Simulation summary

* monoclinic In3Ga3Se4Te2 in Cm: r2SCAN+D3(BJ) energy of formation -0.58 eV per atom
* rhombohedral W2PtAl3 in R-3m: DFT (r2SCAN) energy of formation -0.34 eV per atom
* trigonal Pb3Sn3SSe5 in P3m1: DFT (PBEsol) energy of formation -0.49 eV per atom
* cubic Mo2RuNiSi2 in F-43m: DFT (PBEsol) energy of formation -0.10 eV per atom
* cubic Mn6FeGaO2 in Fm-3m: DFT (r2SCAN) energy of formation -0.56 eV per atom
* trigonal Ge2Si5C in P3m1: hybrid DFT (HSE06) (remark: doubtful: it includes the strain energy of another functional's geometry) energy of formation 0.30 eV per atom
* Sc2Ge2O7 in Fd-3m: DFT (PBEsol) energy of formation -2.65 eV per atom
* GaAl4N2P3 in I-4m2: DFT (PBEsol) energy of formation -0.66 eV per atom
* rhombohedral Zr4C2AsO in R-3m: SevenNet-l3i5 (machine-learned potential) energy of formation -1.35 eV per atom
* rhombohedral Sc2InS in R-3m: DFT (r2SCAN) energy of formation -1.34 eV per atom
* monoclinic CI3F3Si in C2/m: SevenNet-l3i5+D3(BJ) (machine-learned potential) energy of formation -1.14 eV per atom
* elpasolite Cs2LiLaI6: DFT (r2SCAN) energy of formation -1.86 eV per atom
* CaTe2O5 in C2/c: WC (remark: doubtful: it includes the strain energy of another functional's geometry) energy of formation -1.68 eV per atom
* cubic TaNi7 in Fm-3m: DFT (r2SCAN) (remark: doubtful) energy of formation -0.09 eV per atom
* monoclinic TaNbIr10 in C2/m: vdW-DF-cx (remark: doubtful: it includes the strain energy of another functional's geometry) energy of formation -0.41 eV per atom
* monoclinic Ti2STe3 in Pm: r2SCAN+rVV10 energy of formation -1.02 eV per atom
* tetragonal Au2CuP in P4/mmm: RPA@r2SCAN energy of formation 0.25 eV per atom
* orthorhombic indium sesquitelluride (In2Te3) in Fdd2: PET-OMat-S (machine-learned potential) (remark: doubtful: it relaxed to a cell whose proportions differ from the given one's by over 8%) energy of formation -0.19 eV per atom [measured: In2Te3 (F-43m): formation enthalpy = -47.4 kcal/mol (298 K, combustion calorimetry)]
* monoclinic Nb2Sn3Se10 in C2/m: r2SCAN+D3(BJ) energy of formation -0.61 eV per atom
* SrCaSb in I4/mmm: DFT (r2SCAN) energy of formation -1.11 eV per atom
* monoclinic BaSiAs2O8 in C2/m: DFT (PBEsol) energy of formation -2.05 eV per atom
* tetragonal Sr2CoPt3Si4 in P-4m2: WC energy of formation -0.87 eV per atom
* Pd2NiSn in P4/mmm: DFT (PBEsol) energy of formation -0.40 eV per atom
* SrCu2NiF8 in P2/m: SOGGA (remark: not the ground state; doubtful: it includes the strain energy of another functional's geometry) energy of formation -2.01 eV per atom
* hexagonal FeCoAl in P6_3/mmc: DFT (r2SCAN) (remark: doubtful) energy of formation -0.17 eV per atom
* orthorhombic Na3PTe4 in Pmn2_1: hybrid DFT (HSE06) energy of formation -0.55 eV per atom
* Fe2MnNi5 in Pmmm: DFT (r2SCAN) (remark: doubtful: it includes the strain energy of another functional's geometry) energy of formation -0.11 eV per atom
* tetragonal La2Ni4ZnTl3 in P-4m2: DFT-LDA (remark: doubtful: it includes the strain energy of another functional's geometry) energy of formation -0.16 eV per atom
* hexagonal cobalt disilicide (CoSi2) in P6/mmm: DFT (r2SCAN) energy of formation 0.49 eV per atom [measured: CoSi2 (Fm-3m): formation enthalpy = -100 kJ/mol]
* tetragonal SrCaNb2O6 in I-42m: MACE-MPA-0 (machine-learned potential) energy of formation -2.89 eV per atom
* rhombohedral CaCdPH in R-3m: MACE-MPA-0+D3(BJ) (machine-learned potential) energy of formation -0.65 eV per atom
* tetragonal Zn3Be2S4Se in I-4m2: DFT (r2SCAN) energy of formation -1.00 eV per atom